According to DFT-HSE06, Li on Mg's site in MgO (space group Fm-3m) (charge 0, spin 1/2, about C4v symmetry, nucleus: O with 6 Mg at 2.08 to 2.14 Å, 2.94 Å from the atom with the most spin, mean of 4 alike) (remark: HSE06, which gave the structure, may spread the hole too far) has a smallest-magnitude principal value of the ¹⁷O hyperfine tensor of 3.89 MHz, a ¹⁷O HFC principal value A_ii (second largest in magnitude) of 3.92 MHz, a ¹⁷O principal hyperfine coupling constant (largest in magnitude) of -14.3 MHz and a core-polarisation term of the isotropic ¹⁷O HFCC of 4.96 MHz. According to DFT-HSE06, the Mg–N complex (Mg_Al–N_O) in α-Al2O3 (space group No. 167) (charge 0, spin 1, about C1 symmetry, nucleus: O with 3 Al at 1.83 to 1.94 Å and 1 Mg at 2.07 Å, 2.7 Å from the atom with the most spin) has a smallest-magnitude principal value of the ¹⁷O hyperfine tensor of -0.90 MHz, a ¹⁷O HFC principal value A_ii (second largest in magnitude) of -0.93 MHz, a ¹⁷O principal hyperfine coupling constant (largest in magnitude) of -16.0 MHz and a core-polarisation term of the isotropic ¹⁷O HFCC of 3.86 MHz. At the DFT-HSE06 level, Bi incorporated on the Si sublattice in α-quartz SiO2 (space group No. 154) (charge 0, spin 1/2, about C1 symmetry, nucleus: O with 1 Si at 1.60 Å and 1 Bi at 2.02 Å, 3.15 Å from the atom with the most spin) shows a smallest-magnitude principal value of the ¹⁷O hyperfine tensor of -43.8 MHz, a ¹⁷O HFC principal value A_ii (second largest in magnitude) of -44.4 MHz, a ¹⁷O principal hyperfine coupling constant (largest in magnitude) of -78.2 MHz and a core-polarisation term of the isotropic ¹⁷O HFCC of 7.93 MHz. According to DFT-HSE06, the Si–W complex (Si_Hf–W_Hf) in monoclinic HfO2 (charge -2, spin 1, about C1 symmetry, nucleus: O with 1 Si at 1.67 Å, 1 Hf at 2.15 Å and 1 W at 2.15 Å, 2.15 Å from the atom with the most spin) (remark: may be spin-contaminated) has a smallest-magnitude principal value of the ¹⁷O hyperfine tensor of 18.7 MHz, a ¹⁷O HFC principal value A_ii (second largest in magnitude) of 25.4 MHz, a ¹⁷O principal hyperfine coupling constant (largest in magnitude) of 38.8 MHz and a core-polarisation term of the isotropic ¹⁷O HFCC of -2.73 MHz.